First-principles data

When PbSnGe2Te4 (R3m, no. 160) (temperature: 900, bands: hse06, carriers: electrons, doping: 19) is calculated with strained cells' levels (r2SCAN, without spin-orbit coupling), the electrons' deformation potential is 2.3 eV.

When MgBe2Se3 (Cc) is calculated with r2SCAN, the lattice thermal conductivity in its best direction at 300 K by the Boltzmann equation in r2SCAN is 20.03 W/(m K).

We ran HSE06 with spin-orbit coupling on PbGeTeSe (Pmn2_1, no. 31) and found that its spin splitting at the conduction edge in HSE06 is 92 meV, its band gap with spin-orbit coupling in HSE06 is 0.21 eV, its spin splitting at the valence edge in HSE06 is 152 meV, its excess of the least direct gap over the band gap with spin-orbit coupling in HSE06 is 0.20 eV and its valley splitting of the valence edge in HSE06 is 0.000 meV.

When CdSiP2 (Pna2_1, no. 33) (start: r²SCAN) is calculated with G₀W₀@r2SCAN, the least direct gap by G0W0 from r2SCAN is 2.57 eV and the excess of the least direct gap over the band gap by G0W0 from r2SCAN is 0.08 eV. Measurements on CdSiP2 (I-42d) find a smallest direct gap of 2.65 eV (298 K).

When DyBiSbAsSe6 (P2_1/m, no. 11) is calculated with r2SCAN+rVV10, the density is 6.53 g/cm³ and the energy above competing phases is 37 meV/atom.

We ran anisotropic Eliashberg theory in PBEsol on Ni3ZnN (Pm-3m) and found that its superconducting temperature by anisotropic Eliashberg theory is 12.0 K. Experimentally, it has a superconducting temperature of 3 K (perovskite, approximate).

When ScTaC2 (R-3m, no. 166) is calculated with r2SCAN, the volume is 11.7 Å³/atom.

We ran Boltzmann equation in PET-MAD, on a structure that the potential relaxed and DFT didn't on BPO4 (I-4, no. 82) (temperature: 300, grain: 20) and found that its mean lattice thermal conductivity in grains of 20 nm at 300 K by the Boltzmann equation in a learned potential is 14.61 W/(m K).